Simulation summary

formula & space group & system & observed & theory & calculated smallest direct gap [eV] \\
\hline
rutile titanium dioxide & - & - & smallest direct gap 3.2 eV (rutile) & PBE & 1.854 \\
Sr2ZnN2 & I4/mmm & +1% (100) biaxial strain & - & LDA & 0.642 \\
GeBi3SbS7 & P3m1 & -1% biaxial strain in the (0001) plane & - & HSE06@PBE & 0.995 \\
MgPt3O6 & Cmmm & - & - & LAK & 0.593 \\